Simulation summary

amorphous InGaZnO$_{4}$, Zn atom (bonded to 5 O; 2.66 Å from the defect) at interstitial H (charge +1; as a hydroxyl; nearest metals Ga at 2.5 Å, Zn at 2.6 Å, Zn at 2.7 Å, In at 2.7 Å and Zn at 3.1 Å) | HSE06 on r²SCAN geometries (remark: such values missed their lab check; a learned potential made the glass) | ⁶⁷Zn C_Q 13.8 MHz